PbSb2O6-type MnSb2O6(0001) surface
functional: r2SCAN
ionisation energy: 5.9 eV

SrNdCrO4(100) surface [I4mm, No. 107]
functional: r2SCAN
remark: 4f levels left out
ionisation energy: 2.9 eV

Au2SnF8(01-1) surface [P-1, No. 2]
functional: r2SCAN+rVV10
ionisation energy: 9.2 eV

AgInGeS4(100) surface [I-4, No. 82]
functional: r2SCAN+rVV10
ionisation energy: 6.6 eV

TeSe2(100) surface [C2, No. 5]
functional: r2SCAN+rVV10
ionisation energy: 5.3 eV

pyrite-type ZnSe2(100) surface
functional: r2SCAN+rVV10
ionisation energy: 5.2 eV

HgGeN2 [Pna21], (100) surface
functional: r2SCAN
ionisation energy: 5.8 eV

Cu2MgSiSe2S2(100) surface [C2, No. 5]
functional: r2SCAN
ionisation energy: 5.0 eV

NaS2(001) surface [I-42d, No. 122]
functional: r2SCAN
ionisation energy: 4.4 eV

GaNb3O9(210) surface [Pmc21, No. 26]
functional: r2SCAN
ionisation energy: 7.4 eV

La2ZrO5(210) surface [Pnma, No. 62]
functional: r2SCAN
ionisation energy: 6.0 eV

K2SbO2(PO4) [Pnma, No. 62], (001) facet
functional: r2SCAN
ionisation energy: 5.5 eV

scheelite-type SrCrO4(213) surface, no spin
functional: r2SCAN
ionisation energy: 7.5 eV

beta-NaFeO2-type LiGaS2(010) surface
functional: r2SCAN
ionisation energy: 6.6 eV

K3Tl3Bi2(011) surface [Cmcm, No. 63]
functional: r2SCAN
ionisation energy: 3.5 eV

CaGa2Te4(011) surface [Cccm, No. 66]
functional: r2SCAN+rVV10
ionisation energy: 5.8 eV